Simulation summary

When Ge8SiC (space group Imm2) (ε_biax = -2.4% in the (001) plane) is calculated with r2SCAN, the largest C–ligand distance in the first coordination shell is 2.154 Å and the lattice strain Δd/d0 of the (001) planes is 1.675 %. We ran r2SCAN on AgC2N3 (space group Pnma) (ε_biax = +1% in the (001) plane) and found that its largest C–ligand distance in the first coordination shell is 1.288 Å.